First-principles data

Formula	Space group	System	Theory	κ_C/(κ_P + κ_C) at room temperature (phonon BTE, ML potential) [%]	4-phonon scattering normalised by total scattering for heat-transporting modes at room temperature (phonon Boltzmann equation, MLFF) [%]	MFP below which phonons contribute 50% of κ_lat at room temperature (ML potential, BTE) [nm]	a-axis lattice thermal conductivity at room temperature (BTE, machine-learned potential) [W/m-K]	b-axis lattice thermal conductivity at room temperature (machine-learned interatomic potential, phonon BTE) [W/m-K]	c-axis lattice thermal conductivity at room temperature from the Boltzmann transport equation with a machine-learned potential [W/m-K]
Cu6BaO4	Pnna, no. 52	temperature: 300	Boltzmann equation in PET-MAD, on a structure that the potential relaxed and DFT didn't	51.93	16.3	2.6	0.60	0.81	0.74